Calculated properties

clean Ru(0001) surface, loss peak (mostly the antisymmetric C-H stretch of CH3 bonded to C) in the infrared difference spectrum (after less before, reacting groups only, field normal to the surface, 20 cm-1 line width) of the step Et* → CH2=CH2* + H* (earlier: Et is adsorbed alone), cell area 1.0 nm²; r2SCAN+rVV10 (remark: not checked against measurements; the product may have lower forms); equivalent single-line IR intensity of the bleach (peak-height basis, per cell) 4.8 km/mol
SiO₂(101) (α-cristobalite, 4.9 single silanols/nm²), loss peak (mostly the O-H stretch of weakly hydrogen-bonded OH bonded to Si) in the infrared difference spectrum (after less before, reacting groups only, field normal to the surface, 20 cm-1 line width) of the step O-Ru(EtCp)* + N2H4 → O-Ru(NHNH2)* + EtCpH (earlier: Ru(EtCp)(dmpd) binds at O-H and loses dmpd as Hdmpd; dmpd = 2,4-dimethylpentadienyl), cell area 1.6 nm²; r2SCAN+rVV10 (remark: not checked against measurements; the product may have lower forms); equivalent single-line IR intensity of the bleach (peak-height basis, per cell) 10 km/mol
hydroxylated α-Al2O3(0001), with 15.3 bridging OH per nm², loss peak (mostly the O-H stretch of OH bonded to two Al; the lower in wavenumber of 2 such) in the infrared difference spectrum (after less before, reacting groups only, field normal to the surface, 20 cm-1 line width) of the step O-H* + HfBr4 → O-HfBr3* + HBr, 1.4 nm² cell; r2SCAN+rVV10 (remark: not checked against measurements; the product may have lower forms); equivalent single-line IR intensity of the bleach (peak-height basis, per cell) 16 km/mol